Simulation summary

WMoIrCo$_4$Cu (space group No. 6) by vdW-DF-cx -> near-Fermi-level density of states (DOS, window half-width ≈ 0.4 eV) 0.910 states/eV per atom
GeSi3O8 (space group Cmmm), neutral O interstitial, 24-atom cell, from the pure elements by MACE-MPA-0 (machine-learned potential) -> energy of formation 4.6 eV
Pb$_2$SSe(11$\bar{2}$0) surface (space group No. 166), thickness t = 4.3 Å by DFT-LDA (remark: doubtful: it includes the strain energy of another functional's geometry) -> surface energy per unit area 0.4 J/m2
RbCuBr$_3$ (space group No. 60) by DFT (PBEsol) (remark: not the ground state) -> formation enthalpy -1.0 eV per atom
hcp lutetium(0001) surface, thickness t = 16.4 Å by revPBE -> near-Fermi-level density of states (DOS, window half-width ≈ 0.2 eV) 2.172 states/eV per atom
W$_3$MoGeSi$_7$ (space group No. 38) by SCAN -> near-Fermi-level density of states (DOS, window half-width ≈ 0.4 eV) 0.112 states/eV per atom
TiGeSi (space group Fdd2), (100) surface, 3.7 Å film by MACE-MPA-0 (machine-learned potential) -> surface energy per unit area 1.5 J/m2
Nb$_5$C$_2$N$_3$ (space group No. 8), Ti-on-Nb substitution (Ti$_{Nb}$) (site 3 of 5), site fraction 1/15 by r2SCAN meta-GGA -> substitution energy 0.0 eV